With GAM, we obtain for Sr4Pt (P2/m) (on the lattice of Ba4Pt) a density of states within about 0.2 eV of the Fermi level of 0.775 states/eV per atom.

With hybrid DFT (HSE06), we obtain for NbRuPt<sub>2</sub> (P4/mmm, no. 123) a calculated band gap of 0.00 eV.